{"compound": "Ti2Ru2In", "space_group": "P4/mbm", "system": "with the lattice vectors of Ti2Ni2In", "method": "DFT-r2SCAN", "density of states within about 0.2 eV of the Fermi level [states/eV per atom]": 0.893}
{"compound": "Cu5Zn4In", "space_group": "P4/mmm", "system": "+1.6% uniaxial strain along [110], other dimensions held", "method": "DFT-HSE06", "density of states within about 0.2 eV of the Fermi level [states/eV per atom]": 0.197, "energy relative to the unstrained cell [meV/atom]": 2.143, "uniaxial stress, positive in tension [GPa]": 3.061}